diamond (C), Cu interstitial defect, neutral, 1 unpaired electron, 1e20 defects/cm³ by r²SCAN + T-matrix and Boltzmann transport (remark: this method missed its lab check; leaves out scattering by the defect's spin or reorientation; rough, as its electronic state depends on the k-points; rough, as an atom is too loosely held to be harmonic; the force constants are rough) -> average rate of phonon scattering by defects at 4 THz from bond-stiffness changes alone 35 ns⁻¹, average rate of phonon scattering by defects at 6 THz from bond-stiffness changes alone 13 ns⁻¹, average rate of phonon scattering by defects at 8 THz from bond-stiffness changes alone 83 ns⁻¹, average rate of phonon scattering by defects at 12 THz from bond-stiffness changes alone 230 ns⁻¹, average rate of phonon scattering by defects at 16 THz from bond-stiffness changes alone 170 ns⁻¹, average rate of phonon scattering by defects at 24 THz from bond-stiffness changes alone 170 ns⁻¹
third intermediate in the aqueous oxidation of the Si-P bond of SiH2(OH)-PH2 (a cluster model of phosphorus-doped silicon) by H2SO5, 3 further explicit waters, etchant at 1 mol/L, its parts already together, multistep oxidation; at this point: adduct after the oxidant has split by B3LYP-D4/C-PCM -> distance between the central Si and the leaving P 2.682 Å
reaction Ni(CH2CHCH2)2* → Ni(CH2CHCH2)* + CH2CHCH2* on Ni-terminated δ-Ni2Si(100) (axes b < a < c) precovered with 13.4 Si per nm², 1.05 nm² cell by harmonic transition-state theory on rev-vdW-DF2 (remark: this method missed its lab check on clean surfaces' barriers; the surface itself rearranges; may be too fast, as any rise to the separated fragments isn't counted) -> decadic logarithm of the forward rate coefficient in s⁻¹ at 200 °C 9.7, decadic logarithm of the forward rate coefficient in s⁻¹ at 300 °C 10.3, decadic logarithm of the forward rate coefficient in s⁻¹ at 400 °C 10.6, base-10 logarithm of the reactive sticking coefficient at 300 °C 0.0
a-InGaZnO (In:Ga:Zn = 2:1:3), O atom (bonded to 2 In, 1 Ga and 1 Zn; 2.88 Å from the defect) at an O vacancy holding one H (charge -1; as H on metal; the missing O was bonded to 2 In and 2 Zn; nearest metals Zn at 1.8 Å, Zn at 1.9 Å, In at 2.4 Å, In at 3.1 Å and Zn at 3.5 Å) by r2SCAN (remark: not checked against measurements; a learned potential made the glass; the structure isn't a minimum in HSE06; it may ionize in a larger cell; metals trap two of the electrons, and in HSE06 such forms are almost never as stable as charge +1; without the cell's charged background, about 0.2 eV higher per unit of positive charge; with the core hole its sign may differ) -> O 1s binding energy shift without final-state effects, relative to the O average in the defect-free film -0.02 eV, defect-induced initial-state shift in the O 1s binding energy of the same atom 0.15 eV
InGaZnO4 in a low-density amorphous state at 5.24 g/cm³, O atom (bonded to 2 Ga and 1 Zn; 3.70 Å from the defect) at an O vacancy with one H 2.5 Å away (charge -1; as H on metal; the missing O was bonded to 2 In and 2 Zn; the metals nearest to the vacant site are In at 1.7 Å, Zn at 1.8 Å, In at 2.1 Å, Zn at 2.3 Å and Ga at 3.4 Å) by LAK on r²SCAN geometries (remark: such values missed their lab check; a learned potential made the glass; it may ionize in a larger cell; metals trap two of the electrons, and in HSE06 such forms are almost never as stable as charge +1) -> C_Q (e²qQ/h) of ¹⁷O 4.09 MHz
ZrB2 (space group P6/mmm), F bound to the B vacancy, F next to 3 Zr and 4 B, including the vacancy's formation, F taken from HF with release of H2, removed B referred to the pure element by PBEsol on rescaled r²SCAN geometries (remark: not checked against measurements) -> solution energy E_sol excluding zero-point energy 5.68 eV, energy of dissolution (r2SCAN ZPVE included) 5.65 eV
atomic H adlayer on Al-terminated Ni2Al3(10-11), 1.21 nm² cell by RPBE//rev-vdW-DF2 (remark: not checked against measurements; the surface itself rearranges; at best metastable in rev-vdW-DF2) -> adlayer formation energy per adsorbate at 24.0/nm², with gas-phase H2 as the reference state 0.13 eV
β-Ga2O3, missing Ga atom, charge +1, spin 1, on the Ga site with 4 O at a mean 1.84 Å, about C1 symmetry, nucleus: Ga with 6 O at 1.91 to 2.17 Å, 8.55 Å from the atom with the most spin by HSE06 (remark: a lower, rearranged state exists; the state is in doubt; the isotropic part lacks core polarization) -> ⁶⁹Ga isotropic hyperfine coupling -10.7 MHz, anisotropic part (A∥ − a_iso)/2 of the ⁶⁹Ga hyperfine interaction 0.66 MHz
hydrolytic cleavage of the silicon–germanium bond of the SiGe model compound SiH2(GeH3)-GeH3 by H2O in an aqueous medium, 1 further explicit water, in pure water, direct path with no adduct by r²SCAN-D4/SMD//B3LYP-D4 (remark: this method missed its lab check) -> ΔG(separated reactants → reactant complex) at 25 °C 21.5 kJ/mol, ΔG‡ relative to separated reactants (Si-O forming, Si-Ge breaking, H transfer, 25 °C) 136.5 kJ/mol, Gibbs free energy of the product complex relative to the separated reactants at 25 °C -28.7 kJ/mol
wurtzite GaN, complex of a substitutional S impurity at the N site and a substitutional Cd impurity at the Ga site, in its lowest form at each charge by HSEsol (remark: not checked against measurements) -> (0/+) level relative to the valence band maximum 0.09 eV, shift per unit pressure of the (+1/0) defect level measured from the valence band edge, ET − EV -1 meV/GPa, pressure coefficient of the energy separation from the (+1/0) level up to the CBM 38 meV/GPa
monoclinic HfO2 (space group P2_1/c), complex of a Cu interstitial defect and a substitutional C impurity at the O site, charge 0, spin 1/2, on the O site with 4 Hf at a mean 2.20 Å, about C1 symmetry, nucleus: O with 3 Hf at 2.04 to 2.14 Å, 2.65 Å from the atom with the most spin by HSE06 -> smallest-magnitude principal value of the ¹⁷O hyperfine tensor -4.34 MHz, intermediate-magnitude principal value of the ¹⁷O hyperfine tensor -4.74 MHz, largest-magnitude principal value of the ¹⁷O hyperfine tensor -20.1 MHz, core spin-polarisation contribution to A_iso(¹⁷O) 3.84 MHz
an In vacancy near the interface of Al2O3 on cation-terminated In0.5Ga0.5As(001), 6.4 Å into the In0.5Ga0.5As from interface 2, the lower cation-terminated (001) face of In0.5Ga0.5As against Al2O3, at a site bonded to 4 As by TASK (remark: one site in one model; one charge is only metastable; the defect moves or rebonds away from this site; the same calculation in HSE06 missed its lab check) -> Fermi level position above the In0.5Ga0.5As VBM where the stable charge state changes between +3 and +1 -0.09 eV, Fermi level position above the In0.5Ga0.5As VBM where the stable charge state changes between +2 and +1 -0.59 eV, Fermi level position above the In0.5Ga0.5As VBM where the stable charge state changes between 0 and -1 -0.14 eV